First-principles data

* GeAsSe [Pnna], interstitial Cu: HSE (remark: not converged with the cell's size; a lower state may be missing; less sure for a partly filled d or f shell; this method missed its lab check) (+/−) charge transition level above the VBM 2.03 eV, (+/−) charge transition level below the CBM 0.28 eV
* gas-phase dissociation MgCpH⁺ → MgCp⁺ + H: ωB97M-V//ωB97X-D3(BJ) (remark: not checked against measurements) energy change on dissociation at 0 K 1.08 eV